DFT results

Ta2Ti2O9 gate dielectric on 4H-SiC by dielectric-dependent PBE0 (remark: a learned potential made the glass) -> calculated insulator band gap 5.153 eV